Computed values

| crystal | space group | system | method | result |
|---|---|---|---|---|
| TiAgCuAl9 | P4mm | neutral Al vacancy (next to 2 Ag, 8 Al and 2 Cu), 24-atom cell | LDA | density of electronic states g(E) within roughly 0.4 eV on either side of the Fermi level 0.425 states/eV per atom |
| NbWCo10Pt2Al2 | Imm2 | - | optPBE-vdW | density of electronic states g(E) within roughly 0.4 eV on either side of the Fermi level 1.136 states/eV per atom; DOS spin polarization near E_F -35.69 %; highest spin magnetic moment among all atomic sites 1.193 Bohr magnetons |